Computed values

1. Ho4PdGa12 in Im-3m, #229, (100) slab: PET-MAD adsorption energy of intact N2 from a machine-learned potential, with geometries optimized by the same potential -0.45 eV